Simulation summary

Formula & Functional & Remark & Segregation energy from its most stable site in bulk Ru (negative if bound) [eV] \\
\hline
boundary diffusion of Co in hcp Ru along the (11-21)[1-100] symmetric tilt boundary & PBEsol & the same calculation in r2SCAN missed its lab check & -0.25 \\